| Formula | Space group | Theory | Mass-specific isochoric heat capacity at 298 K [J/(g K)] |
|---|---|---|---|
| lithium metaperiodate | P2₁/c | r2SCAN meta-GGA | 0.571 |
| TaOBr₂Cl | C2/m | r2SCAN+rVV10 | 0.285 |
| Ca3Ga2N4 | C2/m | r2SCAN meta-GGA | 0.571 |
| La3YS6 | R-3 | r2SCAN+rVV10 | 0.333 |
| SrNbF7 | P21/m | r2SCAN meta-GGA | 0.591 |
| anticotunnite dilithium sulfide | - | r2SCAN meta-GGA | 1.38 |
| BaSb | P6̄m2 | r2SCAN+rVV10 | 0.189 |
| CuScSeS | C2/m | r2SCAN meta-GGA | 0.422 |